Compound & Symmetry & Case & Method & Remark & Heat of solution of bulk lanthanum at the Ti-rich limit [eV] & Heat of solution of bulk lanthanum at the N-rich limit [eV] \\
\hline
tetragonal Ti$_2$N & P4$_2$/mnm & lanthanum at the titanium position, rich limits set by the pure elements or spontaneous vacancies, ignoring other compounds & RPBE on r2SCAN geometries & not checked against measurements & 4.01 & 2.24 \\